According to transition-state theory on HSE06-D3(BJ)//r2SCAN+rVV10, the reaction MoO2Cl* + H2 → MoHOCl(OH)* on amorphous MoO3 with 4.1 OH per nm² (a model of molybdenum's native oxide), carrying the product of O-H* + MoO2Cl2 → O-MoO2Cl* + HCl (in-plane cell area 1.46 nm², pressure of the gas 10 Pa) (remark: not checked against measurements; one patch of a glass that a learned potential made; the precursor's own reaction is doubtful) has a log10 of the rate constant from the adsorbed state in s⁻¹ at 250 °C of -5.2.

According to r2SCAN-D4//ωB97X-D3(BJ), the gas-phase protolysis NbI5 + N2H4 → Nb(NH2NH)I4 + HI (remark: the same calculation in ωB97M-V missed its lab check on activation energies) has a 298 K enthalpy of the transition structure for elementary step 2 of 2 on the singlet PES relative to infinitely separated reactants of -60.6 kJ/mol.

At the DFT (r2SCAN) level, an In atom (bonded to 6 O at 2.12 to 2.40 Å) in amorphous In-Ga-Zn oxide (In:Ga:Zn = 10:1:1) (defect-free, quenched sample 4) (remark: such values missed their lab check, which had only other elements; a learned potential made the glass) shows a quadrupole coupling constant C_Q of ¹¹⁵In of -189 MHz and an asymmetry η_Q of the quadrupole coupling tensor of 0.88.

According to DD-RSH-CAM, the F_P defect in zinc-blende indium phosphide (F4̄3m) has a nearest-neighbor F-In distance (charge state +2) of 2.23 Å, a F dopant offset from the lattice site at q = +2 of 0.69 Å, a nearest-neighbor F-In distance (charge state 0) of 2.16 Å and a F dopant offset from the lattice site at q = 0 of 1.18 Å.